* La4Ni2Zn2BC in No. 139: TM density of states within about 0.2 eV of the Fermi level 0.774 states/eV per atom
* ScGeSbSe4 in No. 160: DFT (LDA) density of states within about 0.2 eV of the Fermi level 0.091 states/eV per atom, shear modulus (Hill average) 30.80 GPa, Young's modulus (Hill average) 75.91 GPa, elastic constant C11 99.64 GPa, elastic constant C12 29.51 GPa, elastic constant C13 28.65 GPa
* Fe2Ni3Ag in No. 123: DFT (PBEsol) density of states within about 0.2 eV of the Fermi level 0.781 states/eV per atom, spin polarisation near the Fermi level -53.93 %, largest spin moment on one atom 2.619 μB
* CdNi2AuN in No. 123: DFT (LDA) density of states within about 0.2 eV of the Fermi level 0.788 states/eV per atom